Computed values

With r2SCAN+rVV10 with HSE06 band edges, we obtain for a fluorine substitutional on oxygen in monoclinic thallium tellurite (P2_1/c, monoclinic) (4e Wyckoff site, (x, y, z) = (0.11, 0.7, 0.34)) a transition level above valence band (+1/-1) of 2.23 eV and a transition level below conduction band (+1/-1) of 0.87 eV.
Calculations on Sb on Ge's site in Ge(SeO3)2 (Pa-3) with r2SCAN with HSE06 band edges (remark: further charges may be stable) yield a transition level above valence band (+1/-1) of 4.10 eV and a transition level below conduction band (+1/-1) of 0.99 eV.
With r2SCAN with HSE06 band edges, we obtain for a silicon substitutional on nitrogen in wurtzite gallium nitride a transition level above valence band (+2/+1) of 0.72 eV, a transition level below conduction band (+2/+1) of 2.48 eV, a transition level above valence band (+1/0) of 1.26 eV, a transition level below conduction band (+1/0) of 1.94 eV, a transition level above valence band (0/-1) of 1.82 eV and a transition level below conduction band (0/-1) of 1.38 eV. When GaN (P63mc) is measured, the defect level below the conduction band is 29 meV (for Si, donor, from zero-field 1s-2p transition energy taken as 3/4 of binding energy, magneto-optical 1s-2p+ absorption), the defect level below the conduction band is 27 meV, or 0.027 eV (for Si, donor, dilute limit) and the defect level above the valence band is 0.19 eV (for Si, acceptor). When GaN (wurtzite, P63mc) is measured, the defect level below the conduction band is 29 meV (for Si, donor, infrared spectroscopy).
Calculations on antisite aluminum on the sulfur sublattice in orthorhombic barium aluminum sulfide BaAl4S7 (Pmn2_1, orthorhombic) (crystallographic site 4b, atomic coordinates (0.25, 0.17, 0.03)) with r2SCAN with HSE06 band edges (remark: further charges may be stable) yield a transition level above valence band (-1/-2) of 3.48 eV, a transition level below conduction band (-1/-2) of 0.67 eV, a transition level above valence band (-2/-3) of 3.56 eV and a transition level below conduction band (-2/-3) of 0.59 eV.
With r2SCAN with HSE06 band edges, we obtain for a carbon substitutional on oxygen in orthorhombic barium gallium oxide Ba2Ga6O11 (Pnnm, orthorhombic) (Wyckoff position 8h (0.14, 0.95, 0.16)) (remark: further charges may be stable) a transition level above valence band (+4/+2) of 1.90 eV, a transition level below conduction band (+4/+2) of 2.64 eV, a transition level above valence band (+2/0) of 2.26 eV, a transition level below conduction band (+2/0) of 2.27 eV, a transition level above valence band (0/-1) of 2.74 eV and a transition level below conduction band (0/-1) of 1.80 eV.
With DFT-HSE06, we obtain for an arsenic substitutional on germanium in cubic niobium rhodium germanide NbRhGe (F-43m, cubic) (remark: further charges may be stable) a transition level above valence band (+1/0) of 1.34 eV and a transition level below conduction band (+1/0) of 0.00 eV.
Calculations on an oxygen vacancy in brownmillerite barium indate (8c site (0.01, 0.75, 0.25)) with r2SCAN with HSE06 band edges (remark: further charges may be stable) yield a transition level above valence band (+2/+1) of 1.74 eV and a transition level below conduction band (+2/+1) of 0.45 eV.
With DFT-HSE06, we obtain for a hafnium substitutional on germanium next to a germanium vacancy in α-quartz germanium dioxide (P3_121, trigonal) (remark: Hf_Ge–v_Ge(-2) can rearrange into a lower defect) a transition level above valence band (-1/-2) of 4.51 eV and a transition level below conduction band (-1/-2) of 0.96 eV.